Simulation summary

CO adsorbate on the clean (111) surface of silver, 0.87 intact molecules per nm²
functional: RPBE
shortest bond from adsorbate C to surface Ag: 2.20 Å